{"compound": "RaSnCl3F3", "space_group": "P1", "method": "PBEsol", "remark": "doubtful: the cell and its end members may not have kept one structure", "E_mix (ref. RaSnF6 and RaSnCl6, both R-3) [meV atom⁻¹]": 16.01}